DFT results

## NbAu [P4/mmm]
HISS results
average volume per atom: 17.2 Å^3/atom

## LiNi4Sb2 [R-3m]
MACE-MPA-0 (machine-learned potential) results
average volume per atom: 15.7 Å^3/atom